{"compound": "GaRbSe3", "space_group": "P21/c", "method": "r²SCAN+rVV10", "G [GPa]": 5, "modulus of elasticity [GPa]": 14}
{"compound": "La7Ga16OsO36", "space_group": "Cm", "method": "DFT-r2SCAN", "G [GPa]": 52, "modulus of elasticity [GPa]": 138}
{"compound": "Ba(OH)2·3H2O", "space_group": "Pnma", "method": "DFT-r2SCAN", "G [GPa]": 16, "modulus of elasticity [GPa]": 42}
{"compound": "ZnAgLaAs2", "space_group": "P3m1", "method": "r²SCAN+rVV10", "G [GPa]": 14, "modulus of elasticity [GPa]": 39}
{"compound": "Zr2BN", "space_group": "Cmcm", "method": "DFT-r2SCAN", "G [GPa]": 130, "modulus of elasticity [GPa]": 322}
{"compound": "In3Te2Se2", "space_group": "R-3m", "method": "DFT-PBEsol", "G [GPa]": 16, "modulus of elasticity [GPa]": 42}
{"compound": "Y2Ru5Ga9", "space_group": "I4/mmm", "method": "DFT-r2SCAN", "G [GPa]": 86, "modulus of elasticity [GPa]": 216}
{"compound": "IrYO4", "space_group": "P21/c", "method": "DFT-r2SCAN", "G [GPa]": 54, "modulus of elasticity [GPa]": 146}
{"compound": "SrTeS3", "space_group": "Pna21", "method": "r²SCAN+rVV10", "G [GPa]": 14, "modulus of elasticity [GPa]": 37}
{"compound": "RuTc", "space_group": "P-6m2", "method": "DFT-r2SCAN", "G [GPa]": 189, "modulus of elasticity [GPa]": 477}
{"compound": "ThSiO4", "space_group": "P21/c", "method": "DFT-r2SCAN", "G [GPa]": 71, "modulus of elasticity [GPa]": 187}
{"compound": "Fe4Hf4Ge7", "space_group": "I4/mmm", "method": "DFT-r2SCAN", "G [GPa]": 90, "modulus of elasticity [GPa]": 222}
{"compound": "Sc3SbTe2", "space_group": "R-3m", "method": "DFT-r2SCAN", "G [GPa]": 40, "modulus of elasticity [GPa]": 100}
{"compound": "Hf2Te", "space_group": "C2/m", "method": "DFT-PBEsol", "G [GPa]": 44, "modulus of elasticity [GPa]": 112}
{"compound": "ZnTi2C MAX phase", "method": "DFT (LDA)", "G [GPa]": 62, "modulus of elasticity [GPa]": 161}
{"compound": "Bi2SrNa", "space_group": "P4/mmm", "method": "r²SCAN+rVV10", "G [GPa]": 20, "modulus of elasticity [GPa]": 50}
{"compound": "KMg4P3O12", "space_group": "Pnnm", "method": "DFT-r2SCAN", "G [GPa]": 47, "modulus of elasticity [GPa]": 120}
{"compound": "NiCs2O2", "space_group": "I4/mmm", "method": "r²SCAN+U", "G [GPa]": 10, "modulus of elasticity [GPa]": 27}
{"compound": "ZnPt2Sr3", "space_group": "Pnma", "method": "DFT-r2SCAN", "G [GPa]": 19, "modulus of elasticity [GPa]": 50}
{"compound": "NaCs2AsBr6", "space_group": "Fm-3m", "method": "r²SCAN+rVV10", "G [GPa]": 13, "modulus of elasticity [GPa]": 32}
{"compound": "DyCu2Ga2", "space_group": "P4/nmm", "method": "DFT-r2SCAN", "G [GPa]": 40, "modulus of elasticity [GPa]": 106}
{"compound": "CuZn2InSe4", "space_group": "I-42m", "method": "r²SCAN+rVV10", "G [GPa]": 26, "modulus of elasticity [GPa]": 69}
{"compound": "CaK4I6", "space_group": "R-3c", "method": "r²SCAN+rVV10", "G [GPa]": 7, "modulus of elasticity [GPa]": 19}
{"compound": "SnIn2ZnN4", "space_group": "I-42m", "method": "DFT-r2SCAN", "G [GPa]": 61, "modulus of elasticity [GPa]": 159}
{"compound": "SnLa2O", "space_group": "P4/nmm", "method": "DFT-r2SCAN", "G [GPa]": 31, "modulus of elasticity [GPa]": 81}
{"compound": "GaY3Te2", "space_group": "I4/mmm", "method": "DFT-r2SCAN", "G [GPa]": 32, "modulus of elasticity [GPa]": 81}
{"compound": "BaMoP2O8", "space_group": "P-1", "method": "r²SCAN+U", "G [GPa]": 37, "modulus of elasticity [GPa]": 94}
{"compound": "WHf15O32", "space_group": "P1", "method": "DFT-r2SCAN", "G [GPa]": 119, "modulus of elasticity [GPa]": 304}
{"compound": "Au15Ag20Cr", "space_group": "Pmm2", "method": "DFT-r2SCAN", "G [GPa]": 31, "modulus of elasticity [GPa]": 85}
{"compound": "Mo2Ta2C3", "space_group": "R-3m", "method": "DFT-r2SCAN", "G [GPa]": 146, "modulus of elasticity [GPa]": 376}
{"compound": "yttrium pentaborate", "space_group": "P21/c", "method": "DFT-r2SCAN", "G [GPa]": 59, "modulus of elasticity [GPa]": 146}
{"compound": "Nb5ZrC4", "space_group": "C2/m", "method": "DFT-r2SCAN", "G [GPa]": 108, "modulus of elasticity [GPa]": 281}